Calculated properties

compound, space group, case, method, result
HfInTe₂, R3̄m, -, r2SCAN+SOC, density of states within about 0.2 eV of the Fermi energy 0.517 states/eV per atom; mean Fermi velocity ⟨vF⟩ 5.358 10⁵ m/s
MgTiIrRh, F4̄3m, -, DFT-PBEsol, density of states within about 0.2 eV of the Fermi energy 0.127 states/eV per atom; GH 100.2 GPa; E_Hill 257.1 GPa; single-crystal elastic constant C11 323.4 GPa; single-crystal elastic constant C12 133.8 GPa; single-crystal elastic constant C44 104.0 GPa
CaRhCoP₂, I4̄m2, +4.5% shear strain between [110] and [001], r2SCAN+rVV10, density of states within about 0.2 eV of the Fermi energy 0.448 states/eV per atom; spin polarisation in the vicinity of the Fermi level 25.23 %; largest on-site spin moment 1.082 Bohr magnetons; strain energy 8.485 meV/atom; shearing stress 4.089 GPa
LaNiSi₂, R3m, -, r2SCAN+rVV10, density of states within about 0.2 eV of the Fermi energy 0.467 states/eV per atom; mean Fermi velocity ⟨vF⟩ 4.133 10⁵ m/s
FeIrRhGe, F4̄3m, -, LDA (VWN), density of states within about 0.2 eV of the Fermi energy 1.395 states/eV per atom; mean Fermi velocity ⟨vF⟩ 1.784 10⁵ m/s; spin polarisation in the vicinity of the Fermi level -72.47 %; largest on-site spin moment 2.819 Bohr magnetons
Li₂Cu, I4/mmm, on the lattice of Ag2Cu, r2SCAN+D3(BJ), density of states within about 0.2 eV of the Fermi energy 0.376 states/eV per atom; mean Fermi velocity ⟨vF⟩ 7.001 10⁵ m/s
MgPtSi, F4̄3m, -, DFT-HSE06, density of states within about 0.2 eV of the Fermi energy 0.373 states/eV per atom; mean Fermi velocity ⟨vF⟩ 10.53 10⁵ m/s; GH 29.71 GPa; E_Hill 82.39 GPa; single-crystal elastic constant C11 162.8 GPa; single-crystal elastic constant C12 100.3 GPa
TiNbMo₂, Pm, -, DFT-PBEsol, "density of states within about 0.2 eV of the Fermi energy 1.031 states/eV per atom; mean Fermi velocity ⟨vF⟩ 4.051 10⁵ m/s; GH 63.75 GPa; E_Hill 173.4 GPa; Drude ħω_p (rms average over x, y and z) 6.450 eV; orientationally averaged ρλ figure of merit 6.383 10⁻¹⁶ Ω m²"
W₂TaSi₂C₅, P3m1, -, DFT-r2SCAN, density of states within about 0.2 eV of the Fermi energy 0.276 states/eV per atom
Mg₂CdAu₃Zn₂, Immm, -, r2SCAN+rVV10, density of states within about 0.2 eV of the Fermi energy 0.252 states/eV per atom
TiNi₂Al, P4/mmm, -, optB86b-vdW, density of states within about 0.2 eV of the Fermi energy 0.905 states/eV per atom; mean Fermi velocity ⟨vF⟩ 3.116 10⁵ m/s
Ti₅Al, Cmmm, -, vdW-DF-cx, density of states within about 0.2 eV of the Fermi energy 1.310 states/eV per atom
NbTiPd2Cu2Al2, P-4m2, -, SCAN, density of states within about 0.2 eV of the Fermi energy 0.287 states/eV per atom
ordered Ta₀.₅Nb₀.₅As₀.₅P₀.₅, Pmm2, -2% biaxial strain in the (001) plane, SCAN, density of states within about 0.2 eV of the Fermi energy 0.124 states/eV per atom
RhCuTe4, P2/m, -, r2SCAN+D3(BJ), density of states within about 0.2 eV of the Fermi energy 0.339 states/eV per atom
RuB2, Pmmn, -1% biaxial strain in the (100) plane, r2SCAN+SOC, density of states within about 0.2 eV of the Fermi energy 0.203 states/eV per atom; strain energy 3.829 meV/atom; mean in-plane normal stress in the tension-positive convention -6.749 GPa